DFT results

According to DFT-r2SCAN, Ba2Zn2SiAl (P-6m2, #187) has an electrical resistivity at 300 K of 62.1 μΩ cm.

According to PET-OMAD-S (machine-learned potential), HfP2 (P6/mmm, #191) (remark: doubtful: the cell is unstable against strain in DFT) has a c11 of 140.0 GPa, a c12 of 145.0 GPa, a c13 of 81.01 GPa, a c33 of 201.6 GPa and a c44 of 3.80 GPa.